Calculated properties

| Formula | System | Theory | Remark | Work function Φ of the adsorbate/substrate system [eV] |
|---|---|---|---|---|
| W(110)-(2×1) with 0.5 ML of O in threefold hollow sites | adsorbed product of the step InMe3 → InMe2* + Me*, coverage 0.88 per nm² | r2SCAN on r2SCAN+rVV10 geometries | the product may have lower forms | 4.53 |
| bare Mo(110) surface | intact adsorbed BuPO3H2, coverage 0.65 per nm² | r2SCAN on r2SCAN+rVV10 geometries | - | 3.85 |
| bare Cu(111) | intact adsorbed ZnEt2, coverage 0.67 per nm² | r2SCAN on r2SCAN+rVV10 geometries | at best metastable, as a reacted form is lower | 4.51 |